DFT results

When Ra2Cu4AsP3 (Amm2) is calculated with LDA, the volume is 19.2 Å³ per atom.